First-principles data

Task: estimate the optB88-vdW//rev-vdW-DF2 result for the reaction Hf(N(CH3)2)CpN* → Hf(N(CH3)2)(Cp)* + N* on Hf/N-terminated HfN(100) (remark: the same calculation in rev-vdW-DF2 missed its lab check).
Answer: activation barrier from the adsorbed reactant 2.62 eV

Task: estimate the ωB97X-D3(BJ) result for the gas-phase protolysis SiBr4 + CH3C(O)OH → SiBr3OC(CH3)(O) + HBr.
Answer: Si-Br distance (reacting bond in the first reactant) 2.18 Å, Si-Br Mayer bond order (reacting bond in the first reactant) 1.26, Hirshfeld charge on the Si in the first reactant 0.25 e, H-O distance (reacting bond in the second reactant) 0.97 Å and H-O Mayer bond order (reacting bond in the second reactant) 0.95

Q: What does r²SCAN ΔSCF on r²SCAN+rVV10 geometries give for a C atom (in C4H10AlO; bonded to 3 H and C) of reacted AlMe2(OiPr) (split into C4H10AlO (on Cu and O) and CH3 (on O)) on bare (111) face of Cu2O (surface coverage 0.81 nm⁻²) (remark: its lab check passed, but had no case like this; another termination may be more stable; the surface is metastable, as it has a lower form; includes a rearrangement of the slab; other products may be lower)?
A: The core-level C 1s binding energy (from the vacuum level of the adsorbate-free surface, calibrated to one measured line) is 290.12 eV.

Task: estimate the r²SCAN with half a core hole result for an O atom (neighbours Ga at 1.83 Å (which has 4 O), Ga at 1.95 Å (6 O), Zn at 1.98 Å (5 O)) in non-crystalline In–Ga–Zn oxide with [In]:[Ga]:[Zn] = 1:2:1 (quenched sample no. 8, free of defects, convolved with a 1 eV broadening function, energies calibrated on the observed peak of ZnO) (remark: such values missed their lab check; a learned potential made the glass).
Answer: onset of the O K-edge absorption (where the cross-section reaches 0.25 Mb) 531.85 eV, centroid of the O K-edge absorption (over 528 to 548 eV) 539.31 eV, peak energy of the O K-edge absorption (1st of 3 peaks) 535.1 eV, peak energy of the O K-edge absorption (2nd of 3 peaks) 541.0 eV and peak energy of the O K-edge absorption (3rd of 3 peaks) 547.0 eV

Task: estimate the B3LYP-D4/C-PCM result for the intermediate in the aqueous cleavage of the Si-O bond of Si(OH)3-OTi(OH)3 (a cluster model of a silicate of Ti) by HF2⁻ (3 further explicit waters, etchant at 1 mol/L, associative path; at this point: adduct).
Answer: angle between the new bond and the bond to the leaving group 179 degrees

Q: What does RPBE//rev-vdW-DF2 give for the dissociation of adsorbed NiCl2 into adsorbed NiCl and Cl on Al/Ni-terminated NiAl(110) with 12.8 preadsorbed H atoms per nm² (slab cell with a surface area of 0.94 nm²) (remark: this method puts whole depositions too far uphill; the layer rearranges into a higher form than its reference, and a lower one may exist)?
A: The reaction energy (each species adsorbed separately) is -0.17 eV.

Q: What does harmonic transition-state theory on rev-vdW-DF2 give for BHOC(CH3)(CHC(CH3)(O))* → BOC(CH3)(CHC(CH3)(O))* + H* on Pt(111) (remark: this method missed its lab check on barriers; the saddle has no imaginary mode on a rigid slab)?
A: The log10 of the forward rate constant in s⁻¹ (200 °C) is 12.5, the log10 of the forward rate constant in s⁻¹ (300 °C) is 12.5, the log10 of the forward rate constant in s⁻¹ (400 °C) is 12.6 and the log10 of the backward rate constant in s⁻¹ (300 °C, per site at unit coverages) is 6.4.

Q: What does LAK with a full core hole on r²SCAN geometries give for an O atom (neighbours Zn at 1.94 Å (which has 4 O), Zn at 1.95 Å (4 O), Zn at 2.09 Å (5 O), In at 2.15 Å (5 O)) in amorphous oxide of In and Zn in the atomic ratio 1:5 (quenched sample no. 4, free of defects, convolved with a 1 eV broadening function, energies calibrated on the observed peak of ZnO) (remark: such values missed their lab check; a learned potential made the glass)?
A: The onset of the O K-edge absorption (where the cross-section reaches 0.25 Mb) is 531.60 eV, the centroid of the O K-edge absorption (over 528 to 548 eV) is 538.59 eV, the peak energy of the O K-edge absorption (1st of 2 peaks) is 534.3 eV and the peak energy of the O K-edge absorption (2nd of 2 peaks) is 538.4 eV.

Task: estimate the DD-PBE0 on HSE06 geometries result for Ge on Al's site next to Li on Al's site in wurtzite AlN (P63mc) (charge +1, spin 1, about C1 symmetry, nucleus: Al with 4 N at 1.87 to 1.89 Å, 1.89 Å from the atom with the most spin, mean of 2 alike) (remark: the ground state is unsure).
Answer: quadrupole coupling eQVzz/h of ²⁷Al 4.26 MHz and net spin on the atom (in its Voronoi cell) -0.001 electrons

Task: estimate the harmonic transition-state theory on optB88-vdW//rev-vdW-DF2 result for the reaction Al(CH3CH(CH2)CH3)(dmap)* → Al(CH3CH(CH2)CH3)* + dmap* on Al/Cu-terminated η2-CuAl(001) (axes b < c < a) (dmap: 1-dimethylamino-2-propoxide) (remark: the same calculation in rev-vdW-DF2 missed its lab check on barriers; DFT didn't follow the whole path).
Answer: log10 of the forward rate constant in s⁻¹ (200 °C) -1.8, log10 of the forward rate constant in s⁻¹ (300 °C) 0.8, log10 of the forward rate constant in s⁻¹ (400 °C) 2.6 and log10 of the backward rate constant in s⁻¹ (300 °C, per site at unit coverages) 4.1

Task: estimate the BEEF-vdW on rescaled rev-vdW-DF2 geometries result for Ni in place of one Ru atom in the top plane of the Ru(10-11) surface (remark: the same calculation in rev-vdW-DF2 missed its lab check on pure metals).
Answer: substitution energy (Ni taken from ferromagnetic solid Ni, Ru returned to solid Ru) -0.25 eV and segregation energy (from the like site 4.4 Å deep, negative if this site is favored) -0.62 eV

Task: estimate the DFT-PBEsol result for tetragonal TiO2 (I41/amd) (anatase-type lattice, resolved shear along [100] on the (010) plane, with the other five stress components relaxed) (remark: not checked against measurements; in r2SCAN an instability sets in before the peak).
Answer: engineering shear strain at the peak stress 42 %